{"formula": "F-modified Mo(110) (4.8 F nm⁻² added to the bare surface)", "case": "recoil ejection of MoF from the surface, outward normal recoil on the MoF moiety as a whole, bridging ligands shared with neighbours included, surface coordination 10 Mo-Mo/1 Mo-F/2 F-Mo, Mo 1.37 Å down from the highest atom, 0.84 nm² surface cell, 0 K", "xc": "r2SCAN molecular dynamics", "remark": "not checked against measurements", "outward translational energy of desorbed MoF (estimated, 9.81 eV recoil) [eV]": 0.07, "outward translational energy of desorbed MoF (estimated, 10.35 eV recoil) [eV]": 0.58, "outward translational energy of desorbed MoF (estimated, 12.26 eV recoil) [eV]": 2.62}